DFT results

When Si3As4 [P31c] (-3.6% biaxial strain in the (0001) plane) is calculated with PET-MAD-S 1.6+D3(BJ) (machine-learned potential), the E$_{strain}$ is 21.86 meV/atom and the mean in-plane stress (negative in compression) is -4.342 GPa.
We ran PET-MAD-S 1.6 (machine-learned potential) on orthorhombic BaSrTi$_{2}$O$_{6}$ (BST 50/50) [Amm2, No. 38] (biaxial ε$_{∥}$ = +3%, (001) plane) and found that its E$_{strain}$ is 19.83 meV/atom and its mean in-plane stress (negative in compression) is 8.274 GPa.
When D022 VNi$_{3}$ [I4/mmm, No. 139] (uniaxial strain ∥ [001]: +1%, transverse dimensions constant) is calculated with PET-OMat-S (machine-learned potential), the E$_{strain}$ is 1.013 meV/atom and the stress along the uniaxial loading direction (positive for tension) is 2.830 GPa.
We ran rigid-ion Morse (force field) on MgZn5O6 [Cm] (-3% uniaxial strain along [100]) and found that its E$_{strain}$ is 3.020 meV/atom and its stress along the uniaxial loading direction (positive for tension) is -2.569 GPa.
We ran DFT (PBEsol) on wurtzite MgTe [P63mc] (-3% biaxial strain in the (0001) plane) and found that its E$_{strain}$ is 11.54 meV/atom and its mean in-plane stress (negative in compression) is -1.875 GPa.
When a 2D sheet of RhO$_{2}$ (rhodium(IV) oxide) (in-plane ε$_{xx}$ = ε$_{yy}$ = -2%) is calculated with PET-OMat-S (machine-learned potential), the E$_{strain}$ is 9.509 meV/atom and the mean in-plane stress (σ$_{xx}$ + σ$_{yy}$)/2 (negative in compression) is -2.811 N/m.
We ran GFN1-xTB (tight binding) on rhombohedral Pb$_{4}$SnSe$_{4}$Te [R3m, No. 160] ((0001) plane strained biaxially by -2.25%, remaining dimensions unchanged) and found that its E$_{strain}$ is 17.59 meV/atom and its mean in-plane stress (negative in compression) is -4.944 GPa.
When cubic barium titanium oxide (-0.5% [110] uniaxial strain) is calculated with rigid-ion Morse (force field), the E$_{strain}$ is 0.235 meV/atom and the stress along the uniaxial loading direction (positive for tension) is -1.177 GPa.
When rhombohedral ordered Mg$_{0.2}$Zn$_{0.8}$O [R3m, No. 160] ((0001) plane strained biaxially by -2.25%, remaining dimensions unchanged) is calculated with rigid-ion Morse (force field), the E$_{strain}$ is 13.10 meV/atom and the mean in-plane stress (negative in compression) is -8.369 GPa.
When rhombohedral ordered In$_{1.5}$Ga$_{0.5}$O$_{3}$ [R3, No. 146] (sheared by +1.12% between the [0001] and [11$\bar{2}$0] axes) is calculated with PBE+D3(BJ), the E$_{strain}$ is 0.291 meV/atom and the shear stress σ$_{s}$ is 0.673 GPa.
When a 2D sheet of W$_{2}$MoS$_{6}$ (in-plane uniaxial ε = +2.4%, ⊥ shortest lattice translation, other dimensions kept constant) is calculated with DFT (PBEsol), the E$_{strain}$ is 6.868 meV/atom and the uniaxial stress (tension positive) is 3.331 N/m.
When trigonal Si$_{3}$Ge$_{2}$Sn [P3m1, No. 156] ((0001) plane strained biaxially by +3.6%, remaining dimensions unchanged) is calculated with DFT-LDA, the E$_{strain}$ is 31.74 meV/atom and the mean in-plane stress (negative in compression) is 5.766 GPa.